First-principles data

Task: estimate the DFT (PBEsol) result for a neutral missing copper atom (next to 4 Al and 8 Pt) in Pt5AgCu3Al3 (No. 10) (cell size N_atoms = 24).
Answer: average DOS within approximately ±0.4 eV of the Fermi level 0.243 states/eV per atom

Task: estimate the DFT (PBE) result for carbon at the boron position in dicobalt boride (No. 140) (on 1 of 8 sublattice sites).
Answer: average DOS within approximately ±0.4 eV of the Fermi level 1.019 states/eV per atom, spin polarization P close to the Fermi level -51.81 %, total spin magnetic moment of the cell 16.85 μB and highest spin moment of any atom 1.136 μB

Q: What does r2SCAN meta-GGA give for a neutral missing tungsten atom (next to 8 W) in NbW3 (No. 123) (cell size N_atoms = 32)?
A: The average DOS within approximately ±0.4 eV of the Fermi level is 0.539 states/eV per atom.

Task: estimate the DFT (PBE) result for a neutral missing calcium atom in CaPt3O4 (No. 223) (cell size N_atoms = 32).
Answer: average DOS within approximately ±0.4 eV of the Fermi level 0.226 states/eV per atom

Q: What does r2SCAN meta-GGA give for a neutral oxygen interstitial in L12 NiPt3 (cell size N_atoms = 32)?
A: The average DOS within approximately ±0.4 eV of the Fermi level is 1.100 states/eV per atom, the spin polarization P close to the Fermi level is -36.34 % and the highest spin moment of any atom is 1.123 μB.

Task: estimate the rev-vdW-DF2 result for Zr2WTiSe8 (No. 12).
Answer: average DOS within approximately ±0.4 eV of the Fermi level 0.452 states/eV per atom

Task: estimate the DFT (PBE) result for HfZr2Ti5N4 (No. 38).
Answer: average DOS within approximately ±0.4 eV of the Fermi level 0.519 states/eV per atom

Q: What does DFT (PBE) give for fluorine at the oxygen position (site 2 of 2) in SrBaNb2O6 (No. 123) (x_F = 16.7%)?
A: The average DOS within approximately ±0.4 eV of the Fermi level is 0.350 states/eV per atom.

Task: estimate the GFN1-xTB (tight binding) result for a neutral missing tin atom in ordered Sn0.1Ge0.7Si0.2 (No. 8) (cell size N_atoms = 40).
Answer: average DOS within approximately ±0.4 eV of the Fermi level 0.250 states/eV per atom

Q: What does DFT (PBE) give for a neutral N vacancy (next to 4 Hf and 2 Nb) in Hf3NbN4 (Pm-3m) (32-atom cell)?
A: The average DOS within approximately ±0.4 eV of the Fermi level is 0.351 states/eV per atom.

Task: estimate the MS2 result for sulfur at the phosphorus position in ordered InP0.5Sb0.5 (No. 160) (x_S = 25%).
Answer: average DOS within approximately ±0.4 eV of the Fermi level 0.145 states/eV per atom

Task: estimate the DFT-LDA result for WHfSe2Te2 (P-6m2).
Answer: average DOS within approximately ±0.4 eV of the Fermi level 0.441 states/eV per atom